Q: What does PBEsol on HSE06 geometries give for Al on B's site next to B on N's site in h-BN (space group P63/mmc) (at the measured lattice, charge -1, spin 1/2, about Cs symmetry)?
A: The net spin on all the Al atoms is 0.11 electrons, the net spin on all the B atoms is 0.68 electrons and the net spin on all the N atoms is 0.21 electrons.

Task: estimate the HSE06 result for the complex formed by Al substituting for Hf and Si substituting for Hf in monoclinic HfO₂ (space group P2₁/c, #14) (0 charge state, S = 1/2, symmetry close to C1) (remark: a lower, rearranged state exists).
Answer: net spin on all the Al atoms 0.00 electrons, net spin on all the Hf atoms -0.02 electrons, net spin on all the O atoms 1.02 electrons and net spin on all the Si atoms -0.01 electrons